{"compound": "K4CuCrS4", "space_group": "I222, orthorhombic", "system": "(001) biaxial strain, ε = -1%", "method": "DFT (PBEsol)", "density of states within about 0.2 eV of the Fermi level [states/eV per atom]": 0.461, "spin polarisation near the Fermi level [%]": 100, "largest spin moment on one atom [μB]": 2.577, "energy relative to the unstrained cell [meV/atom]": 0.832, "mean in-plane stress, positive in tension [GPa]": -0.462}
{"compound": "ordered ZnS0.5Se0.5", "space_group": "P-4m2, tetragonal", "system": "(001) biaxial strain, ε = +2.25%", "method": "Stillinger-Weber (force field)", "volume [Å³/atom]": 21.9}
{"compound": "elpasolite (K2NaAlF6)", "system": "(110) biaxial strain, ε = +1%", "method": "PET-OMat-S (machine-learned potential)", "energy relative to the unstrained cell [meV/atom]": 0.766, "mean in-plane stress, positive in tension [GPa]": 0.845}
{"compound": "NiSi", "space_group": "Pnma, orthorhombic", "system": "in the TiSi lattice", "method": "DFT (PBE)", "density of states within about 0.4 eV of the Fermi level [states/eV per atom]": 0.603}